Computed values

We ran PBEsol on GaSb (space group F4̄3m) (in tension along [221], other stresses relaxed) and found that its true tensile stress (at 1% tensile strain) is 0.87 GPa, its true tensile stress (at 2.5% tensile strain) is 2.12 GPa, its true tensile stress (at 5% tensile strain) is 3.97 GPa, its true tensile stress (at 7.5% tensile strain) is 5.57 GPa, its true tensile stress (at 10% tensile strain) is 6.91 GPa and its true tensile stress (at 12.5% tensile strain) is 7.90 GPa.